Calculated properties

Compound & Symmetry & System & Theory & Computed bandgap energy [eV] \\
\hline
Ag6S2Se & I4/mmm, tetragonal & - & HSE & 0.0 \\
ordered Mg0.75Hg0.25Se0.5Te0.5 & P3m1, trigonal & - & HSE12 & 1.7 \\
spinel ZnGa2O4 & - & uniaxial ε_[111] = -1.5%, ε⊥ = 0 & LC-ωPBE & 10.0 \\
Sr2AgAuO4 & C2/m, monoclinic & (100) in-plane biaxial strain of +1%, no out-of-plane cell relaxation & DD-RSH-CAM & 2.3 \\